Experimentally, ThC2 (monoclinic, C2/c) has a formation enthalpy of -117.2 kJ/mol, or -0.4049 eV/atom (298 K). At the r2SCAN meta-GGA level, ThC$_{2}$ (I4/mmm) shows a formation energy of -0.36 eV/atom.
At the r2SCAN meta-GGA level, spinel CdIn$_{2}$S$_{4}$ shows a formation energy of -0.81 eV/atom.
According to r2SCAN meta-GGA, ZrTiN$_{2}$ (R$\bar{3}$m) has a formation energy of -1.89 eV/atom.
At the r2SCAN meta-GGA level, Si$_{3}$PON$_{5}$ (Pc) shows a formation energy of -1.31 eV/atom.
According to r2SCAN+rVV10, CaSi$_{2}$Se$_{2}$ (P$\bar{3}$m1) has a formation energy of -0.96 eV/atom.
According to r2SCAN meta-GGA, Rh3Ir5Sb8Se6S2 (R3) has a formation energy of -0.58 eV/atom.
According to r2SCAN+U, Mn$_{5}$H$_{2}$F$_{8}$ (C2/m) has a formation energy of -2.33 eV/atom.
At the r2SCAN+rVV10 level, Tl$_{2}$SiTe$_{3}$ (P$\bar{1}$) shows a formation energy of -0.23 eV/atom.
According to HSE06 hybrid DFT, InSBr (P2$_{1}$/c) has a formation energy of -0.81 eV/atom.
At the r2SCAN meta-GGA level, MnGeTe$_{2}$ (R$\bar{3}$m) shows a formation energy of -0.24 eV/atom.
According to HSE06 hybrid DFT, PrTaO$_{4}$ (C2/c) has a formation energy of -3.31 eV/atom.
At the r2SCAN+rVV10 level, Be3P2 (R32) shows a formation energy of -0.20 eV/atom.
According to r2SCAN+rVV10, Nb$_{6}$PbTe (P4/nmm) has a formation energy of -0.11 eV/atom.
According to r2SCAN meta-GGA, TaNb$_{2}$Sn (P$\bar{4}$m2) has a formation energy of -0.18 eV/atom.
As measured, CuSe (P63/mmc) has a formation enthalpy of -39.5 kJ/mol (298 K). At the r2SCAN meta-GGA level, CuSe (F$\bar{4}$3m) shows a formation energy of -0.19 eV/atom.
At the r2SCAN meta-GGA level, Ba$_{2}$GeAs$_{2}$P$_{2}$ (I2$_{1}$2$_{1}$2$_{1}$) shows a formation energy of -0.86 eV/atom.